{"formula": "tetragonal CsRbLi2Se2", "sg": "P4mm, #99", "xc": "r2SCAN meta-GGA", "mh* (harmonic average over directions) [m_e]": 0.987}
{"formula": "triclinic Al5P2Sb2As", "sg": "P1, #1", "xc": "GGA-PBEsol", "mh* (harmonic average over directions) [m_e]": 0.310, "GH [GPa]": 36.78, "Hill Young's modulus EH [GPa]": 93.66, "highest Γ-point phonon frequency of the simulation cell [1/cm]": 411.1, "Al5P2As3–Al5P2Sb3 mixing energy (C2 endmembers as reference) [meV/atom]": 7.583, "polycrystalline Poisson's ratio ν (Hill average)": 0.273}
{"formula": "monoclinic ZnThBr6", "sg": "C2/m, #12", "xc": "r²SCAN+D3(BJ)", "mh* (harmonic average over directions) [m_e]": 1.569}
{"formula": "rhombohedral Li4SrSb2", "sg": "R-3m, #166", "xc": "r2SCAN meta-GGA", "mh* (harmonic average over directions) [m_e]": 0.323}
{"formula": "trigonal CdHgMg4S6", "sg": "P3m1, #156", "xc": "r2SCAN meta-GGA", "mh* (harmonic average over directions) [m_e]": 0.517}
{"formula": "tetragonal Mg2SnSiN4", "sg": "I-4, #82", "xc": "r2SCAN meta-GGA", "mh* (harmonic average over directions) [m_e]": 1.099, "GH [GPa]": 84.00, "Hill Young's modulus EH [GPa]": 214.1, "c11 [GPa]": 237.8, "c12 [GPa]": 104.4}
{"formula": "orthorhombic CdSnO3", "sg": "Cmcm, #63", "xc": "GGA-PBEsol", "mh* (harmonic average over directions) [m_e]": 2.725}
{"formula": "rhombohedral Rb2AuCl", "sg": "R-3m, #166", "xc": "DFT-LDA", "mh* (harmonic average over directions) [m_e]": 2.437}
{"formula": "Ga2Al4P5As", "sg": "P3m1", "xc": "GGA-PBEsol", "mh* (harmonic average over directions) [m_e]": 0.342, "GH [GPa]": 46.56, "Hill Young's modulus EH [GPa]": 117.8, "c11 [GPa]": 154.3, "c12 [GPa]": 52.57}
{"formula": "rhombohedral LaBiGa2O6", "sg": "R3, #146", "xc": "GGA-PBEsol", "mh* (harmonic average over directions) [m_e]": 1.636, "GH [GPa]": 73.61, "Hill Young's modulus EH [GPa]": 190.3, "c11 [GPa]": 282.3, "c12 [GPa]": 135.8}
{"formula": "tetragonal Cs5AuO2Se", "sg": "P4/mmm, #123", "xc": "LAK", "remark": "doubtful", "mh* (harmonic average over directions) [m_e]": 1.956}
{"formula": "BaSrCa2Si2", "sg": "Pmn21", "xc": "HLE17", "mh* (harmonic average over directions) [m_e]": 0.570}
{"formula": "CsYIn2I5Br", "sg": "P1", "xc": "r2SCAN meta-GGA", "mh* (harmonic average over directions) [m_e]": 0.742, "highest Γ-point phonon frequency of the simulation cell [1/cm]": 169.6, "CsYIn2Br6–CsYIn2I6 mixing energy (R3 endmembers as reference) [meV/atom]": -0.297}
{"formula": "tetragonal ordered SrBr1.5Cl0.5", "sg": "P-4m2, #115", "xc": "r2SCAN meta-GGA", "mh* (harmonic average over directions) [m_e]": 0.940, "GH [GPa]": 10.70, "Hill Young's modulus EH [GPa]": 28.92, "highest Γ-point phonon frequency of the simulation cell [1/cm]": 153.9, "SrCl2–SrBr2 mixing energy (Fm-3m endmembers as reference) [meV/atom]": 11.26, "polycrystalline Poisson's ratio ν (Hill average)": 0.351}
{"formula": "Rb2TeBr4I2", "sg": "I4/m", "xc": "r2SCAN meta-GGA", "mh* (harmonic average over directions) [m_e]": 1.182}
{"formula": "tetragonal RbMgTlF4", "sg": "I4mm, #107", "xc": "mBEEF", "mh* (harmonic average over directions) [m_e]": 1.283}
{"formula": "GaAlInB2N5", "sg": "Cm", "xc": "r²SCAN+D3(BJ)", "mh* (harmonic average over directions) [m_e]": 0.953}
{"formula": "RbLi2H3", "sg": "Immm", "xc": "r²SCAN+D4", "mh* (harmonic average over directions) [m_e]": 0.510}
{"formula": "monoclinic LaYTa2O8", "sg": "C2, #5", "xc": "r2SCAN meta-GGA", "mh* (harmonic average over directions) [m_e]": 1.960}
{"formula": "rhombohedral CdGa2Se2", "sg": "R-3m, #166", "xc": "DFT-LDA", "mh* (harmonic average over directions) [m_e]": 0.481}
{"formula": "orthorhombic Ba4Li3AgSb4", "sg": "Imm2, #44", "xc": "r²SCAN+rVV10", "mh* (harmonic average over directions) [m_e]": 0.239}
{"formula": "trigonal Pb3Mg3Se5Te", "sg": "P3m1, #156", "xc": "DFT-LDA", "mh* (harmonic average over directions) [m_e]": 1.171}
{"formula": "trigonal Sn4HfS4Se6", "sg": "P3m1, #156", "xc": "MGGAC", "mh* (harmonic average over directions) [m_e]": 0.796}
{"formula": "Ba2Lu2Ag2SeS5", "sg": "Cm", "xc": "r2SCAN meta-GGA", "mh* (harmonic average over directions) [m_e]": 0.562}